First-principles data

1. TiMoB4 (Pmmm, orthorhombic): DFT (PBE) (remark: doubtful: it includes the strain energy of another functional's geometry) formation energy -0.70 eV per atom
2. Sc2AlBi3 (P-6m2): optB88-vdW density of states within about 0.2 eV of the Fermi level 0.376 states/eV per atom